According to r2SCAN ΔSCF, the nearest metal to an H on metal at an O vacancy holding one H (charge -1; with two electrons trapped on metals) in amorphous InZnO_x (In/Zn = 1/3) (remark: not checked against measurements; a learned potential made the glass; most sites may ionize in a larger cell; some sites include a lasting rearrangement of the glass; most sites are probably less stable than at charge +1) has a Zn 2p XPS BE shift variability between sites where the probed atom is Zn (1 SD, n = 8) of 0.29 eV.